Simulation summary

## Zn2STe (R3m)
Stillinger-Weber (force field) results
remark: without LO-TO splitting
highest optical phonon frequency at Γ: 438 1/cm